formula  space group  case  functional  result
Mg$_2$PI  #156  -  PET-OMAD-S (machine-learned potential)  elastic constant C44 5.52 GPa; Poisson's ratio (Hill average) 0.322; longitudinal speed of sound in a polycrystal 3.672 km/s; transverse speed of sound in a polycrystal 1.880 km/s; elastic Debye temperature 202.9 K
Ti$_4$NbN$_5$  #71  -  DFT (PBEsol)  density of states within about 0.2 eV of the Fermi level 0.427 states/eV per atom
ReIrCu$_2$N$_6$  #148  under 16 GPa pressure  optB88-vdW  density of states within about 0.2 eV of the Fermi level 0.560 states/eV per atom
Sc3GaO6  R3  -  PET-OMAD-S (machine-learned potential)  volume 11.1 Å³/atom